* HfZrNi6 (P-6m2): PET-OMat-S (machine-learned potential) G_VRH 73.88 GPa, Young's modulus E in the Hill approximation 194.7 GPa, single-crystal elastic constant C11 278.3 GPa, single-crystal elastic constant C12 127.4 GPa, single-crystal elastic constant C13 120.3 GPa, single-crystal elastic constant C33 308.6 GPa
* wurtzite Si0.5Ge0.5 (P6_3mc, hexagonal): RPBE G_VRH 52.70 GPa, Young's modulus E in the Hill approximation 125.8 GPa, total energy per atom referenced to the zinc-blende (B3) structure 16.71 meV atom⁻¹
* Hg6S3Se2Te (P3m1, trigonal): MACE-MPA-0 (machine-learned potential) G_VRH 13.51 GPa, Young's modulus E in the Hill approximation 36.53 GPa, single-crystal elastic constant C11 63.49 GPa, single-crystal elastic constant C12 31.04 GPa, single-crystal elastic constant C13 27.20 GPa, single-crystal elastic constant C33 73.23 GPa
* ordered AlAs0.5Sb0.5 (P-4m2, tetragonal), constrained to the Ga2AsSb lattice: PBEsol G_VRH 33.42 GPa, Young's modulus E in the Hill approximation 85.35 GPa, single-crystal elastic constant C11 115.0 GPa, single-crystal elastic constant C12 28.01 GPa, single-crystal elastic constant C13 48.54 GPa